orthorhombic Cu1 Mn1 P2 Zn1 (No. 62) by r2SCAN+rVV10 -> calculated density 5.36 g/cm3, E_compound − E_competing phases 60 meV per atom, atomisation energy per atom 3.57 eV/atom, N(EF) 0.20 per eV per atom
trigonal Pb2 Sb1 (No. 164), spin-restricted by r2SCAN+rVV10 -> calculated density 9.24 g/cm3, atomisation energy per atom 2.98 eV/atom, N(EF) 0.499 per eV per atom
triclinic Cr1 Nb1 Ru1 Se6 (No. 2) by r2SCAN+rVV10 -> calculated density 6.29 g/cm3, E_compound − E_competing phases 46 meV per atom, atomisation energy per atom 4.43 eV/atom, N(EF) 0.33 per eV per atom
Ru2Cu3 (P-3m1) by DFT (r2SCAN) -> calculated density 10.41 g/cm3, E_compound − E_competing phases 46 meV per atom, atomisation energy per atom 4.81 eV/atom, N(EF) 0.48 per eV per atom
VCrGe2 (Fm-3m), no spin by DFT (r2SCAN) -> calculated density 7.66 g/cm3, atomisation energy per atom 3.69 eV/atom, N(EF) 0.941 per eV per atom
monoclinic Ba2 C2 O6 (No. 12) by DFT (r2SCAN) -> calculated density 4.01 g/cm3, E_compound − E_competing phases 540 meV per atom, atomisation energy per atom 5.55 eV/atom [lab value: Ba2 C2 O6 (witherite, Pnma): density 4.2865 g/cm³]
tetragonal Ga1 Mn5 Os2 (No. 115) by DFT (r2SCAN) -> calculated density 10.91 g/cm3, E_compound − E_competing phases -6 meV per atom, atomisation energy per atom 4.54 eV/atom, N(EF) 0.44 per eV per atom
orthorhombic K2 Po4 Rb2 Zr1 (No. 62) by DFT (r2SCAN) -> calculated density 4.47 g/cm3, E_compound − E_competing phases -12 meV per atom, atomisation energy per atom 3.01 eV/atom
tetragonal F4 Hg1 Mn1 (No. 109) by r2SCAN+U -> calculated density 6.21 g/cm3, E_compound − E_competing phases 46 meV per atom
zincblende MgO by DFT (r2SCAN) -> calculated density 2.82 g/cm3, atomisation energy per atom 5.10 eV/atom [lab value: MgO (Fm-3m): cohesive energy 1000 kJ/mol (not a direct heat of vaporisation); MgO (periclase, Fm-3m): density 3.6 g/cm³ (specific gravity)]
monoclinic Cu2 Ni1 O5 Zn1 (No. 12) by r2SCAN+U -> calculated density 6.13 g/cm3, E_compound − E_competing phases 88 meV per atom, N(EF) 0.22 per eV per atom
tetragonal Ge1 Mn9 Nb5 Sn4 Ti1 (No. 82) by DFT (r2SCAN) -> calculated density 7.90 g/cm3, E_compound − E_competing phases 80 meV per atom, atomisation energy per atom 4.26 eV/atom, N(EF) 0.52 per eV per atom
monoclinic Mg1 Mn1 Ni1 O4 (No. 15) by r2SCAN+U -> calculated density 4.68 g/cm3, E_compound − E_competing phases 17 meV per atom
MgIn2SiN4 (Pmn21) by DFT (r2SCAN) -> calculated density 5.42 g/cm3, E_compound − E_competing phases 29 meV per atom, atomisation energy per atom 4.50 eV/atom
hexagonal Mo3 N6 W1 (No. 189) by DFT (r2SCAN) -> calculated density 8.39 g/cm3, E_compound − E_competing phases 25 meV per atom, atomisation energy per atom 5.87 eV/atom, N(EF) 0.07 per eV per atom
monoclinic Li2 O9 Tc4 (No. 15) by DFT (r2SCAN) -> calculated density 5.94 g/cm3, E_compound − E_competing phases 78 meV per atom, atomisation energy per atom 5.31 eV/atom